formula	symmetry	system	theory	remark	result	measured
Pt₃Au₂Cu (100) surface	C2/m	4.2 Å thick film	GGA-PBE	-	electron work function 5.33 eV	-
tetragonal PtS (101) surface	-	18.1 Å thick film	r²SCAN	-	theoretical electronic band gap 0.66 eV	bulk PtS (P42/mmc): optical gap 0.8 eV (298 K)
In₂Te₅	I4/m	-	GGA-PBEsol	-	lattice parameter along the a axis 7.960 Å; cell length c 7.271 Å; mass density 6.254 g cm⁻³; mean NN distance 2.848 Å; shortest nearest-neighbor distance 2.821 Å	-
ordered In₀.₈Al₀.₂P	Cm	-	GGA-PBEsol	-	lattice parameter along the a axis 7.099 Å; unit-cell parameter b 4.099 Å; cell length c 16.90 Å	-
epsilon-FeSi-type NiSi (001) surface	-	6.8 Å thick film	GGA-PBEsol	-	electron work function 4.59 eV	NiSi (Pnma): work function 4.82 eV
In₂CO (112̄0) surface	P3m1	3.7 Å thick film	GGA-PBE	-	mean NN distance 2.106 Å; film thickness (nucleus to nucleus) 2.668 Å; shortest nearest-neighbor distance 2.086 Å	-
In₃Al₂As₄Sb	P1	lead at the indium position (Pb_In) (site 1 of 3), site fraction 1/9	r²SCAN	-	energy of substitution 1.41 eV	-
Al₅InPAs₅	Pm	-	SCAN	doubtful: it includes the strain energy of another functional's geometry	mixing energy relative to In₆PAs₅ and Al₆PAs₅ in the Pm structure 11.93 meV atom⁻¹	-
B1 GeC (001) surface	-	19.5 Å thick film	r²SCAN	-	mean NN distance 2.141 Å; film thickness (nucleus to nucleus) 17.32 Å; shortest nearest-neighbor distance 2.119 Å	-
PbSnS₂	R3̄m	selenium at the sulfur position (Se_S), site fraction 1/14	MS2	-	theoretical gap between the highest occupied and lowest unoccupied levels 0.113 eV	-
Co₂Ni₂SiGe	Pm	-	RPBE	-	electronic DOS in a window of about ±0.4 eV centered on the Fermi energy 0.734 states/eV per atom; electron spin polarization in an energy window around EF -24.38 %; max. atomic spin moment ms 0.631 Bohr magnetons	-
Re₂AlB₂ (110) surface	Cmmm	11.7 Å thick film	GGA-PBEsol	-	electron work function 4.94 eV	-
Sc2BC2	I4/mmm	neutral C vacancy, 25-atom cell	r²SCAN	-	electronic DOS in a window of about ±0.4 eV centered on the Fermi energy 0.375 states/eV per atom	-
MgI₂	-	neutral magnesium antisite on the iodine site (Mg_I) in a sheet, in the iodine-rich limit, using a cell of 36 atoms	r²SCAN	doubtful: it includes the strain energy of another functional's geometry	ΔEf 8.71 eV	-
Hf₃TiC₂N₂	P4mm	neutral missing carbon atom (V_C) (next to 5 Hf and 1 Ti), 32-atom supercell	GGA-PBE	-	mean radial displacement of the defect's first coordination shell (positive outward) 0.083 Å; max. displacement of host atoms 0.157 Å	-
wurtzite MgO	P63mc	(11-20) surface, 6.6 Å film	LDA	doubtful: it includes the strain energy of another functional's geometry	specific surface energy 1.74 J/m2	MgO (Fm-3m): mean surface energy 1 J/m² (298 K, in vacuum or inert gas)